Calculated properties

Crystal  Space group  Case  Theory  Result
MoN  Pm-3m  -  LDA  mean density of states in a window of roughly ±0.2 eV centred on E_F 0.379 states/eV per atom
Sc3C2  P-3m1, trigonal  at 15 GPa  rev-vdW-DF2  mean density of states in a window of roughly ±0.2 eV centred on E_F 0.329 states/eV per atom
α-Ti  P63/mmc  -  BEEF-vdW  mean density of states in a window of roughly ±0.2 eV centred on E_F 1.161 states/eV per atom; Fermi-surface average of v_F 2.637 10⁵ m/s
ScTiV2P2  I4mm  on the lattice of ScZrV2P2  LDA  mean density of states in a window of roughly ±0.2 eV centred on E_F 0.437 states/eV per atom
Ti2RuZn  P4/mmm, tetragonal  -2% axial strain in the [001] direction  PBEsol  mean density of states in a window of roughly ±0.2 eV centred on E_F 0.437 states/eV per atom; Fermi-surface average of v_F 3.401 10⁵ m/s; strain-induced change in total energy 2.216 meV atom⁻¹; uniaxial tensile stress (negative in compression) -2.545 GPa
CaAg3Ga  I4mm, tetragonal  at the lattice parameters of SrAg3Ga  optB88-vdW  mean density of states in a window of roughly ±0.2 eV centred on E_F 0.448 states/eV per atom
RuO2  P4_2/mnm, tetragonal  [110]–[001] shear strain: +1.8%  revTPSS  mean density of states in a window of roughly ±0.2 eV centred on E_F 0.548 states/eV per atom
TiNbVBi  I4/mmm, tetragonal  ε_biax = -0.5% in the (100) plane  r2SCAN+SOC  mean density of states in a window of roughly ±0.2 eV centred on E_F 0.717 states/eV per atom